Q: What does r²SCAN give for beryllium interstitial migration in hexagonal pentatitanium trisilicide (Ti$_5$Si$_3$) (P6$_3$/mcm, hexagonal) (remark: not checked against measurements)?
A: The activation energy for migration in the [001] direction is 1.41 eV, the migration barrier in all three dimensions is 2.55 eV and the solution energy at the highest saddle point, relative to bulk Be is 2.25 eV.

Task: estimate the PBEsol ΔSCF on r2SCAN+rVV10 geometries result for an O atom (in C4H11O3Si; bonded to C and Si) of the adsorbed product of the step O-Si(OEt)3* + H2O → O-Si(OH)(OEt)2* + EtOH (earlier: Si(OEt)4 binds at O-H and loses OEt as EtOH) on amorphous InGaZnO4 with 6.9 OH per nm² (coverage 0.86 per nm²) (remark: not checked against measurements; one small patch, and a learned potential made the glass; the surface is metastable, as it has a lower form; the product may have lower forms).
Answer: O 1s binding energy minus that of O attached to C and Si in gas-phase Si(OC2H5)4 -1.19 eV

Q: What does BEEF-vdW on rev-vdW-DF2 geometries give for an ordered monolayer of the phosphonic acid C8H19O3P (R-PO(OH)2 → RPO3* + H2, R = octyl) on unfunctionalized NiAl(110) (remark: not checked against measurements; a small difference, which magnifies errors; at one density or more, the molecules pull a cation off the surface, and may etch it)?
A: The reaction energy per additional molecule as coverage goes from 3.46 to 4.33 nm⁻² (negative if favourable) is 0.9 eV.

Task: estimate the HSE06 on r2SCAN geometries result for an O atom (bonded to 2 Ga and 1 Zn; 2.55 Å from the defect) at interstitial H (charge +1; as a hydroxyl; nearest metals Ga at 2.3 Å, Ga at 2.3 Å, Zn at 2.4 Å, Ga at 2.7 Å and Zn at 3.0 Å) in amorphous Ga-Zn oxide (Ga:Zn = 1:1) (remark: such values missed their lab check; a learned potential made the glass; includes a lasting rearrangement of the glass).
Answer: ¹⁷O NMR quadrupolar coupling parameter C_Q 2.99 MHz

Task: estimate the RPBE//rev-vdW-DF2 result for Cu(dmap) adsorbed on Al/Cu-terminated θ-CuAl2(101) (dmap: 1-dimethylamino-2-propoxide) (remark: the same calculation in rev-vdW-DF2 missed its lab check).
Answer: formation energy E$_f$ with respect to solid copper and gaseous CH$_4$, H$_2$O, NH$_3$ and H$_2$ 4.81 eV

Task: estimate the optB88-vdW on rev-vdW-DF2 geometries result for an ordered monolayer of the amine C18H39N (R-NH2 → RNH2*, R = octadecyl) on unmodified rhenium (0001) (4.36 × 10¹⁴ molecules/cm², 2 per cell) (remark: this kind of calculation missed its lab check; such changes were mostly too negative; noisy by about 0.05 eV).
Answer: ΔΦ -2.89 eV

Task: estimate the PBEsol on HSE06 geometries result for Ag$_\text{i}$ in α-aluminum(III) oxide (charge +2, spin 1/2, about Ci symmetry, nucleus: O with 4 Al at 1.85 to 1.98 Å, 4.63 Å from the atom with the most spin, mean of 2 alike).
Answer: isotropic hyperfine interaction with the oxygen-17 nucleus -2.24 MHz, ¹⁷O dipolar hyperfine coupling T (A∥ = a$_{iso}$ + 2T) -1.54 MHz, nuclear quadrupole coupling constant of ¹⁷O 2.22 MHz and site spin magnetisation (Voronoi-cell integration) 0.009 electrons

Task: estimate the HSE06 at r2SCAN's lattice result for the (Si$_\text{Al}$–Si$_\text{Al}$) defect complex in aluminium nitride (AlN) (charge 0, C1 but nearly Cs symmetry, local vibrational mode: the highest of 2, mainly a stretch of N-Si) (remark: may lie within the host's longitudinal optical band).
Answer: harmonic vibrational frequency 924 1/cm